Computed values

alpha-quartz GeO2 (P3121), Y on Ge's site next to interstitial H, charge +1, spin 1/2, about C1 symmetry, nucleus: Ge with 4 O at 1.72 to 1.79 Å, 1.79 Å from the atom with the most spin; r2SCAN on HSE06 geometries (remark: a lower, rearranged state exists); ⁷³Ge quadrupolar coupling constant 16.4 MHz; site spin magnetisation (Voronoi-cell integration) -0.010 electrons